- Pt2AgSe4 in I41/amd, Pd substituting for Pt, 1 in 8: DFT-PBEsol DOS within ~0.4 eV of EF 0.439 states/eV per atom
- YAgS2 in P3m1: hybrid DFT (HSE06) calculated smallest direct gap 3.292 eV, reciprocal of the direction-averaged inverse hole effective mass 0.907 m_e